Compound & Symmetry & Case & Method & Remark & Ionization potential [eV] \\
\hline
(111) Y$_2$MgVO$_6$ surface & P2$_1$/c & terminated by 3 O, with O beneath, from the bulk band edges & r2SCAN+U & - & 5.3 \\
Ag3SbO4 & P4122 & (110) surface, ending in AgO over SbO2, from the bulk band edges & r²SCAN & - & 5.6 \\
(010) BaTi$_8$O$_{16}$ surface & P$\bar{1}$ & Ba-terminated, with 2 O beneath, from the bulk band edges & r2SCAN+U & - & 2.4 \\
(001) SrSi$_2$O$_5$ surface & Cmce & Sr-terminated, with 2 O beneath, from the bulk band edges & r²SCAN & - & 5.0 \\
(101) zircon-type ZrSiO$_4$ surface & - & Zr-terminated, with 2 O beneath, from the bulk band edges & HSE06 & - & 7.0 \\
(11$\bar{1}$) LuMoO$_4$ surface & C2/c & terminated by half a layer of O, with Mo beneath, from the bulk band edges & r2SCAN+U & - & 7.0 \\
(110) MgGe$_2$O$_5$ surface & C2/c & O-terminated, with MgGeO beneath, from the bulk band edges & r²SCAN & - & 7.6 \\
(20$\bar{1}$) Y$_2$CrO$_6$ surface & C2/c & terminated by 2 O, with O beneath, from the bulk band edges & r²SCAN & - & 7.1 \\
LiNO3 (0001) surface & No. 167 & top layer half a plane of Li, then NO3, from the bulk band edges & HSE06 & - & 7.7 \\
(1$\bar{1}$0) Cu$_2$ZnSnSe$_3$S surface & P1 & CuSnSeS-terminated, with CuSe beneath, from the bulk band edges & r²SCAN & - & 5.3 \\
BiSnBS4 & P21 & (100) surface, ending in half a plane of S over B, from the bulk band edges & HSE06 & - & 6.0 \\
(010) Gd$_2$WO$_6$ surface & P2$_1$2$_1$2$_1$ & Gd-terminated, with O beneath, from the bulk band edges & r²SCAN & - & 7.0 \\
(001) CdBe$_4$Te$_5$ surface & I$\bar{4}$m2 & terminated by half a layer of Cd, with Te beneath, from the bulk band edges & r2SCAN+rVV10 & - & 4.2 \\
(10$\bar{1}$0) SrNbVO$_6$ surface & P3 & terminated by half a layer of SrO$_2$, with Nb beneath, from the bulk band edges & HSE06 & - & 8.0 \\
(100) TlPrMo$_2$O$_8$ surface & P4/nnc & terminated by 2 O, with 2 O and TlPrMo$_2$ beneath, from the bulk band edges & r²SCAN & 4f levels left out & 7.5 \\
(10$\bar{1}$2) hexagonal barium titanium oxide surface & P6$_3$/mmc & terminated by 2 O, with half a layer of Ba$_4$O$_4$, Ti and O beneath, from the bulk band edges & r²SCAN & - & 5.3 \\